Compound	Case	Theory	Average Born effective charge of Y [e]	Average Born effective charge of Hf [e]	Average Born effective charge of V [e]	Average Born effective charge of O [e]
monoclinic (P21/c) HfO2 with Y on 3.12% of the cation sites and V on 3.12% of the cation sites	stress-free, one quasi-random Hf30YVO64 cell	r2SCAN+rVV10	3.97	5.16	5.37	-2.57